First-principles data

At the DFT-r2SCAN level, Ti3Rh2Ir (space group P4/mmm) shows a C$_{11}$ of 337 GPa, a C$_{12}$ of 122 GPa, a C$_{13}$ of 161 GPa, a C$_{33}$ of 317 GPa, a C$_{44}$ of 62.7 GPa and a C$_{66}$ of 58.4 GPa.
According to DFT-r2SCAN, trigonal SrSn(AsO$_{4}$)$_{2}$ (space group P$\bar{3}$) has a C$_{11}$ of 87.9 GPa, a C$_{12}$ of 24.8 GPa, a C$_{13}$ of 36.5 GPa, a C$_{33}$ of 78.5 GPa, a C$_{44}$ of 34.2 GPa and a C$_{14}$ of 3.1 GPa.
At the r2SCAN+rVV10 level, Ba2Al2S5 (space group C2/c) shows a C$_{11}$ of 52.5 GPa, a C$_{12}$ of 31.0 GPa, a C$_{13}$ of 32.1 GPa, a C$_{22}$ of 58.4 GPa, a C$_{23}$ of 23.5 GPa and a C$_{33}$ of 76.7 GPa.
According to DFT-r2SCAN, cubic CuSnSb (space group F$\bar{4}$3m) has a C$_{11}$ of 119 GPa, a C$_{12}$ of 45.9 GPa and a C$_{44}$ of 6.9 GPa.
At the DFT-r2SCAN level, CeHf7O16 (space group P1) shows a C$_{24}$ of 0.1 GPa, a C$_{25}$ of 12.1 GPa, a C$_{26}$ of -6.1 GPa, a C$_{34}$ of 0.4 GPa, a C$_{35}$ of -1.2 GPa and a C$_{36}$ of -14.8 GPa.
At the r2SCAN+U level, rhombohedral AgNi$_{2}$RuO$_{6}$ (space group R3) shows a C$_{11}$ of 269 GPa, a C$_{12}$ of 139 GPa, a C$_{13}$ of 124 GPa, a C$_{33}$ of 233 GPa, a C$_{44}$ of 74.8 GPa and a C$_{14}$ of 0.2 GPa.
At the DFT-r2SCAN level, Mg6GaGe2 (space group Immm) shows a C$_{44}$ of 39.4 GPa, a C$_{55}$ of 39.4 GPa and a C$_{66}$ of 41.4 GPa.
At the r2SCAN+rVV10 level, triclinic Ba(AsF$_{6}$)$_{2}$ (space group P1) shows a C$_{24}$ of -0.1 GPa, a C$_{25}$ of 2.1 GPa, a C$_{26}$ of -0.1 GPa, a C$_{34}$ of -2.1 GPa, a C$_{35}$ of -1.4 GPa and a C$_{36}$ of 1.0 GPa.
According to DFT-r2SCAN, ScNi5B2 (space group Immm) has a C$_{44}$ of 64.6 GPa, a C$_{55}$ of 172 GPa and a C$_{66}$ of 127 GPa.
At the r2SCAN+rVV10 level, monoclinic BaCaNi (space group P2$_{1}$/m) (remark: elastically unstable) shows a C$_{44}$ of -0.9 GPa, a C$_{55}$ of 11.0 GPa, a C$_{66}$ of 17.9 GPa, a C$_{15}$ of -2.0 GPa, a C$_{25}$ of 1.9 GPa and a C$_{35}$ of -1.0 GPa.
According to DFT-r2SCAN, rhombohedral LaNiCu$_{2}$ (space group R3m) has a C$_{11}$ of 151 GPa, a C$_{12}$ of 72.2 GPa, a C$_{13}$ of 55.8 GPa, a C$_{33}$ of 132 GPa, a C$_{44}$ of 16.5 GPa and a C$_{14}$ of 5.2 GPa.
According to DFT-r2SCAN, monoclinic Ca$_{3}$Mg$_{7}$In$_{4}$ (space group C2/m) has a C$_{46}$ of -0.6 GPa.
According to r2SCAN+U, triclinic CoFe(PO$_{4}$)$_{2}$ (space group P1) has a C$_{44}$ of 46.4 GPa, a C$_{55}$ of 38.7 GPa, a C$_{66}$ of 49.2 GPa, a C$_{14}$ of 7.2 GPa, a C$_{15}$ of -1.8 GPa and a C$_{16}$ of -3.3 GPa.
At the r2SCAN+rVV10 level, triclinic C$_{10}$H$_{8}$BiCl$_{3}$N$_{2}$ (space group P$\bar{1}$) shows a C$_{24}$ of 1.7 GPa, a C$_{25}$ of -0.7 GPa, a C$_{26}$ of 36.3 GPa, a C$_{34}$ of -0.5 GPa, a C$_{35}$ of 1.4 GPa and a C$_{36}$ of -3.5 GPa.
According to DFT-r2SCAN, LaRuSn (space group C2/m) has a C$_{46}$ of 5.4 GPa.
At the DFT-r2SCAN level, AgZn2GaS4 (space group I-42m) shows a C$_{11}$ of 99.1 GPa, a C$_{12}$ of 62.7 GPa, a C$_{13}$ of 63.1 GPa, a C$_{33}$ of 94.8 GPa, a C$_{44}$ of 38.3 GPa and a C$_{66}$ of 40.7 GPa.